Calculated properties

Compound  Symmetry  System  Method  Remark  Result
Ti8C3P2N3  No. 164  -  MACE-MPA-0 (machine-learned potential)  -  Hill-averaged shear modulus GH 148.4 GPa; VRH Young's modulus 367.5 GPa; elastic constant C11 404.0 GPa; elastic constant C12 127.8 GPa; elastic constant C13 165.2 GPa; elastic constant C33 379.6 GPa
Hf3Zr3AuSb2  P-62m  (10-10) surface, 13.3 Å film  HSE06 hybrid DFT  doubtful: it includes the strain energy of another functional's geometry  E_surf 1.8 J m⁻²
LaAu2AgAl2  No. 164  -  PET-OMAD-S (machine-learned potential)  -  elastic constant C44 30.74 GPa; VRH Poisson's ratio 0.331; vL (polycrystal) 3.786 km/s; S-wave velocity of the polycrystalline material 1.903 km/s; ΘD (elastic) 234.7 K
Li2Ba2ZrS5  No. 12  (010) facet, film thickness 4.0 Å  rVV10  -  E_vac − E_CBM 3.0 eV
Ta2CrS5Se  No. 8  selenium-site phosphorus (PSe), sublattice concentration 1/4  r2SCAN meta-GGA  doubtful: it includes the strain energy of another functional's geometry  ΔE_sub 1.5 eV
TiTe  No. 62  (100) facet, film thickness 10.1 Å  DFT-LDA  -  E_vac − EF 4.7 eV
BaZn2Al  R-3m  (11-20) surface, 8.8 Å film  GAM  -  E_vac − EF 3.1 eV
Be17Ta2  R-3m  neutral B interstitial, 38-atom cell  DFT (PBEsol)  -  DOS near EF (about ±0.4 eV) 0.172 states/eV per atom
ordered Ba0.5Sr1.5Au2Sn  No. 5  -  SCAN+rVV10  doubtful: it includes the strain energy of another functional's geometry  formation energy -0.9 eV/atom
Ga2Al2NP3  No. 1  neutral gallium on the phosphorus site (GaP) (site 3 of 3), 32 atoms per supercell, pure elements as reference  r2SCAN meta-GGA  -  ΔEf 3.1 eV
LaRhAl2  Cmcm  (110) surface, 11.8 Å film  r2SCAN+SOC  -  E_surf 1.4 J m⁻²
Sc2S  No. 194  (10-10) facet, film thickness 8.9 Å  PET-OMat-S (machine-learned potential)  -  E_surf 1.1 J m⁻²